Simulation summary

rhombohedral perovskite LaCuO3, biaxially strained by -1.5% in the (10-10) plane; DFT (r2SCAN); DOS near EF (about ±0.2 eV): 0.249 states/eV per atom; ΔE vs. the undeformed cell: 4.352 meV atom⁻¹; direction-averaged in-plane stress σip (positive for tension): -4.228 GPa